DFT results

At the HSE level, W2SiC (space group Pmm2) shows an average DOS within approximately ±0.4 eV of the Fermi level of 0.343 states/eV per atom.
According to HSE12, Ba3Hf2InO9 (space group P-3m1) has an average DOS within approximately ±0.4 eV of the Fermi level of 0.546 states/eV per atom.